First-principles data

crystal & symmetry & theory & result \\
\hline
RhInO3 perovskite & - & DFT-r2SCAN & hole effective mass along [100] 2.1 m_0; hole mass parallel to the c-axis 2.1 m_0; effective mass of holes in the b direction 3.0 m_0 \\
LiNiSnO4 & Imma & r2SCAN+U shifted to the HSE06 gap & n_∞ 2.12; ion-clamped dielectric constant 4.51; refractive index at 589 nm 2.37; long-wavelength Δn 0.233; optical anisotropy Δn (589 nm) 0.184; photon energy at which the direct absorption coefficient reaches 1 μm⁻¹ 2.38 eV \\
ZnRhLa3 & #12 & DFT-r2SCAN & ħω_p (intraband, unscreened) 2.31 eV; minimum principal-axis bare plasma energy ħω_p,min 2.03 eV; lowest plasmon energy ħω_pl 11.23 eV; plasmonic FOM (−Re ε/Im ε) at 633 nm 0.29; solar absorptivity of the opaque material 39 %; fraction of daylight transmitted by a 10-nm-thick film 25 % \\
ZrMg15 & #187 & DFT-r2SCAN & optical dielectric constant (real part, 633 nm) -25; absorptive part ε_2 of the complex permittivity for 633 nm light 18 \\